According to r2SCAN, CoCuAl6 [Pmmm] has a cell parameter a of 2.757 Å, a cell parameter along the b axis of 5.448 Å and a c-axis length of 7.542 Å.
According to PET-OMat-S (machine-learned potential), the (110) surface plane of AgTi2Zr3 [#123] (6.5 Å slab) has a surface energy σ of 1.41 J m-2.
At the rev-vdW-DF2 level, the (100) surface plane of RhZr4Ge [#97] (13.1 Å slab) shows an E_vac − EF of 3.42 eV.
At the TM level, a neutral vacancy on the Sn sublattice in SnMgC2O6 [#148] (40 atoms per supercell, pure elements as reference) (remark: doubtful: it includes the strain energy of another functional's geometry) shows an energy of formation of 2.66 eV.
According to r2SCAN, the (010) surface plane of ZnAu4Ge [#70] (8.9 Å slab) (remark: doubtful: it includes the strain energy of another functional's geometry) has a surface energy σ of 0.81 J m-2.
At the r2SCAN+rVV10 level, the (11-20) surface plane of Pd2LaMg [#166] (9.0 Å slab) (remark: doubtful: it includes the strain energy of another functional's geometry) shows a surface energy σ of 1.29 J m-2.
At the r2SCAN-L level, Ca3LaNi8 [R3m] shows an electronic DOS in a window of about ±0.4 eV centered on the Fermi energy of 0.772 states/eV per atom.
According to r2SCAN, an As-for-Sb substitution (site 5 of 5) in AlGa5PSb5 [#1] (1 out of 10) has a cell parameter a of 4.237 Å, a cell parameter along the b axis of 7.345 Å, a c-axis length of 11.18 Å, a mean distance between the dopant and its 4 nearest neighbours of 2.484 Å and a volume change per atom of -2.267 %.
According to HSE06, an I-for-S substitution in LiNaH2S2 [#5] (1 out of 8) has a calculated HOMO-LUMO gap of 0.000 eV.
At the PBEsol level, Ga2KRbH2 [#8] shows a mean atomic volume of 22.4 Å^3/atom.
At the PET-OMat-S (machine-learned potential) level, CoCs2S2F [#164] shows a mean atomic volume of 22.7 Å^3/atom.
According to MACE-MPA-0+D3(BJ) (machine-learned potential), an Al-for-Cd substitution (next to 3 S and 1 Se) in Cd6S4SeTe [#146] (1 out of 12) has a substitution energy of -0.15 eV.
According to optPBE-vdW, Sn6CuAu7Pd2 [#6] has an electronic DOS in a window of about ±0.4 eV centered on the Fermi energy of 0.349 states/eV per atom.
According to vdW-DF3-opt1, a C-for-Si substitution in AgSr2GeSi2 [#69] (1 out of 8) has an electronic DOS in a window of about ±0.4 eV centered on the Fermi energy of 0.249 states/eV per atom.
According to HSE06, a neutral vacancy on the Sc sublattice in Cu9Sc2Ca [#12] (periodic cell with 36 atoms) (remark: doubtful: the k-mesh, or the interpolation on it, may be too coarse) has an electronic DOS in a window of about ±0.4 eV centered on the Fermi energy of 0.432 states/eV per atom.
According to PET-OMAD-S (machine-learned potential), PdAg5Sn2 [P3m1] has a formation energy of 0.02 eV per atom.
At the PBEsol level, the (110) surface of MnPt2Al [P4/mmm] (4.0 Å film) (remark: not the ground state) shows an average nearest-neighbor distance of 2.605 Å, a z_max − z_min of the slab's atomic positions of 2.351 Å and a minimum distance between any two atoms of 2.563 Å.
At the HISS level, the (110) surface plane of CoRu4Ta2Ti3 [#99] (8.6 Å slab) shows an E_vac − EF of 4.74 eV.
According to mBEEF, a neutral vacancy on the Bi sublattice in a sheet of BiSeBr (periodic cell with 36 atoms) has a calculated widest DOS gap near the Fermi level EF of 1.512 eV and a calculated HOMO-LUMO gap of 0.433 eV.
At the optB86b-vdW level, MnAl6 [Cmcm] shows an electronic DOS in a window of about ±0.4 eV centered on the Fermi energy of 0.340 states/eV per atom.
According to HSE06, a neutral W-on-Mo antisite defect in MoW3TaN5 [#156] (40 atoms per supercell, pure elements as reference) (remark: doubtful: it includes the strain energy of another functional's geometry) has an energy of formation of 0.38 eV.
According to r2SCAN+rVV10, the (001) surface plane of VScO3 [#62] (5.0 Å slab) has a surface energy σ of 1.88 J m-2.
According to r2SCAN+D3(BJ), HfNiBi [Pmma] has a cell parameter a of 3.987 Å, a cell parameter along the b axis of 3.246 Å, a c-axis length of 10.04 Å, a ρ of 11.41 g/cm³, an average nearest-neighbor distance of 2.597 Å and a mean Bi NN distance of 2.703 Å.
According to HSE06, a Ca-for-Ru substitution in RuO2 [#136] (1 out of 8) (remark: doubtful: the result may owe much to the strain of another method's geometry) has an electronic DOS in a window of about ±0.4 eV centered on the Fermi energy of 0.317 states/eV per atom.
According to HSE06, the (010) surface plane of WNbHf2C4 [#12] (6.3 Å slab) has an electronic DOS in a window of about ±0.2 eV centered on the Fermi energy of 0.340 states/eV per atom.
At the AM05 level, Ag7Pd2Ba3 [#166] shows an electronic DOS in a window of about ±0.4 eV centered on the Fermi energy of 0.447 states/eV per atom.
At the r2SCAN level, a Co-for-Ni substitution in NiZr5Sb3 [#193] (1 out of 4) shows an electronic DOS in a window of about ±0.4 eV centered on the Fermi energy of 0.636 states/eV per atom.
According to PBEsol, the (100) surface plane of NbSiSb [#129] (7.3 Å slab) has a calculated electronic band gap of 0.00 eV.
At the PBEsol level, a Se-for-N substitution in Zr6NO [#148] (1 out of 4) shows a substitution energy of 2.61 eV.
According to HSE06, neutral interstitial P in MnBaPF [#129] (periodic cell with 32 atoms) (remark: doubtful) has a net spin magnetization integrated over the cell of 28.04 μ_B.
At the HSE06 level, Ni substituting for Ru in Ru2CoAl3 [P-3m1] (1 in 12) shows a substitution energy of -0.29 eV.
According to SCAN+rVV10, InRh3 [#194] has an electronic DOS in a window of about ±0.4 eV centered on the Fermi energy of 0.908 states/eV per atom.